1. Nb3Ge2 (P4/mbm, no. 127), (100) face, t_film = 13.6 Å: LDA work function Φ 4.50 eV